DFT results

Within DFT (LDA), BaAsH [#160] is found to have an electron effective mass of 0.37 electron masses.
Within SCAN, ordered Cs₀.₅K₀.₅Se₀.₅S₀.₅ [#156] is found to have an electron effective mass of 0.44 electron masses.